crystal	symmetry	system	theory	remark	result
NiLa2GeO6	C2/m	Si atom occupying a Ge lattice site (SiGe), substituted fraction x = 1/4	r2SCAN	not the ground state	net magnetic moment of the simulation cell (spin only) 8 μB; largest on-site spin moment 1.677 μB
Ta10Ge7	P-31m	-	PBEsol	-	DOS within ~0.4 eV of E_F 0.464 states/eV per atom
In3Pd2Sr2	C2/m	-	r2SCAN	-	ΔH_f -0.7 eV per atom
Co4Hf2ScSi4	C2/m	neutral Hf-on-Co antisite (HfCo), simulation box of 33 atoms	r2SCAN	-	average outward breathing displacement of the defect's nearest neighbours 0.109 Å; maximum host-atom displacement 0.307 Å
Cd6STe5	P3m1	neutral vacancy on the Cd sublattice (VCd) (site 4 of 6), pure-element reservoirs, 36-atom supercell	LDA	doubtful: it includes the strain energy of another functional's geometry	defect formation enthalpy ΔH_f 2.6 eV
Ni4Pt7(100) surface	P-1	t_film = 13.6 Å	BEEF-vdW	doubtful: it includes the strain energy of another functional's geometry	surface energy 1.8 J/m²
InAg6Sb	P4/mmm	-	r2SCAN	-	lattice parameter a 4.202 Å; unit-cell parameter c 8.539 Å
BiPd2	Cmc2_1	-	r2SCAN	-	DOS within ~0.4 eV of E_F 0.347 states/eV per atom